## GeSi5N8 (R-3m), +1.5% biaxial strain in the (0001) plane
PET-OMat-S+D3(BJ) (machine-learned potential) results
strain energy: 8.769 meV per atom
average of the two in-plane principal stresses (tension taken as positive): 10.62 GPa

## PbCd5S2Se4 (Cm), +0.75% uniaxial strain along [010]
MACE-MPA-0 (machine-learned potential) results
strain energy: 0.163 meV per atom
uniaxial stress σ (positive in tension): 0.229 GPa

## TiVWGe$_6$ (P2, no. 3), uniaxially strained by -2.4% along [010]
MACE-MPA-0 (machine-learned potential) results
strain energy: 8.298 meV per atom
uniaxial stress σ (positive in tension): -7.253 GPa

## Ti3MoAl8 (Imm2), -1.5% biaxial strain in the (001) plane
EAM (force field) results
strain energy: 1.443 meV per atom
average of the two in-plane principal stresses (tension taken as positive): -0.981 GPa

## Ru5NiGe3Si3 (Imm2), +1.6% uniaxial strain along [010]
PET-OMAD-S (machine-learned potential) results
strain energy: 2.076 meV per atom
uniaxial stress σ (positive in tension): 3.184 GPa

## hexagonal boron nitride, uniaxial [11-20] strain of -2.4%, laterally clamped
GFN1-xTB (tight binding) results
strain energy: 14.57 meV per atom
uniaxial stress σ (positive in tension): -21.66 GPa

## Hf2ZrTiN4 (P2/m), -2% biaxial strain in the (100) plane
GGA-PBEsol results
remark: doubtful
strain energy: 14.40 meV per atom

## Ba$_2$SrTi$_3$O$_9$ (Cmmm, no. 65), uniaxially strained by +2.4% along [100]
rigid-ion Morse (force field) results
strain energy: 5.074 meV per atom
uniaxial stress σ (positive in tension): 5.313 GPa

## LaLi4Rb (#191), uniaxial ε_[0001] = -3%, ε⊥ = 0
MACE-MPA-0 (machine-learned potential) results
remark: doubtful: it relaxed to a cell whose proportions differ from the given one's by over 8%
strain energy: 1.369 meV per atom
uniaxial stress σ (positive in tension): -0.389 GPa

## Mg$_5$ZnO$_6$ (C2/m, no. 12), sheared by +3% between the [001] and [010] axes
PET-OMAD-S (machine-learned potential) results
strain energy: 2.274 meV per atom
shear stress: 2.567 GPa

## In$_2$GaAs$_3$ (Imm2, no. 44), sheared by +6.75% between the [001] and [100] axes
AM05 results
strain energy: 15.08 meV per atom
shear stress: 2.723 GPa

## Al3BSb4 (P-43m), -2% uniaxial strain along [001]
SevenNet-0 (machine-learned potential) results
strain energy: 0.878 meV per atom
uniaxial stress σ (positive in tension): -0.498 GPa